Computed values

Formula; Symmetry; Functional; Lowest zone-center optical phonon frequency (negative if imaginary) [1/cm]
orthorhombic Mo2CuNi; Pmm2, No. 25; HISS; -73.00